Q: What does DFT-r2SCAN give for the V_C–P complex in cubic tantalum(IV) carbide (Fm-3m) (P coordinated by 6 Ta)?
A: The shortest P-Ta interatomic distance is 2.42 Å and the distance from P to the nearest ideal C lattice site (vacant) is 0.00 Å.